Compound; Symmetry; Case; Method; Remark; Result
dissociation of adsorbed Ta(CH3)Cl2 into Ta(CH3)Cl* and Cl* on Si-terminated TaSi2(10-12); -; -; r2SCAN+rVV10//rev-vdW-DF2; "this method puts whole depositions too far uphill; the surface itself rearranges"; ΔE_rxn (species adsorbed separately) 0.03 eV
gas-phase reaction La(OtBu)3 + NH3 → La(NH2)(OtBu)2 + tBuOH; -; -; r2SCAN-D4//PBE0-D3(BJ); "not checked against measurements; the saddle lies below the separated products; the reactants first form a complex; the barrier from the reactants' complex may be much higher"; single-step enthalpy barrier at 298 K from separated reactants -6.4 kJ/mol
single tantalum atom substituted into the palladium lattice 2.3 Å beneath the (111) face; -; -; BEEF-vdW on rescaled rev-vdW-DF2 geometries; the same calculation in rev-vdW-DF2 missed its lab check on pure metals; "energy to replace one palladium atom with tantalum using the elemental solids as reservoirs -3.18 eV; segregation energy ΔE_seg referenced to a like site 4.5 Å beneath the surface (negative values favour this site) -0.25 eV"
3C-SiC; F-43m; Ba on Si's site; DD-RSH-CAM; -; "minimum Ba–C interatomic distance in charge state +2 2.39 Å; Δr(Ba) from the lattice site, q = +2 0.01 Å; minimum Ba–C interatomic distance in charge state +1 2.37 Å; Δr(Ba) from the lattice site, q = +1 0.16 Å; minimum Ba–C interatomic distance in charge state 0 2.36 Å; Δr(Ba) from the lattice site, q = 0 0.18 Å"
wurtzite AlN with B on 16.7% of the cation sites; -; (0001) film at +3% biaxial strain, one quasi-random Al40B8N48 cell; DFT (PBEsol); not checked against measurements; "a-axis length 3.116 Å; c-axis lattice parameter 4.760 Å"
cyclo[SiSiSi] adsorbed on Ir(111); -; -; r2SCAN+rVV10//rev-vdW-DF2; "the same calculation in rev-vdW-DF2 missed its lab check; an adsorbate's atoms are at most weakly bonded to each other"; formation energy w.r.t. SiH4(g) + H2(g) -4.65 eV
tetragonal Ru2Al3; I4/mmm; N interstitial, under 1 bar each of NH3 and H2, if no compound forms; DFT (r2SCAN); not checked against measurements; "log₁₀ solubility of N (N/host atomic ratio) at 100 °C -13.5; log₁₀ solubility of N (N/host atomic ratio) at 400 °C -7.2; log₁₀ solubility of N (N/host atomic ratio) at 800 °C -4.0"
InGaZnO4 in the amorphous state; -; "Ga atom (bonded to 4 O and 1 H; to 4 O without the defect; 1.90 Å from the defect) at interstitial H (charge -1; as H on metal; nearest metals Zn at 1.6 Å, Ga at 1.9 Å, Zn at 2.7 Å, Zn at 3.0 Å and Zn at 3.6 Å)"; DFT (r2SCAN); "such values missed their lab check; a learned potential made the glass; usually not the lowest form at this charge"; "⁷¹Ga NMR quadrupolar coupling parameter C_Q -23.8 MHz; asymmetry parameter of the nuclear quadrupole interaction 0.34"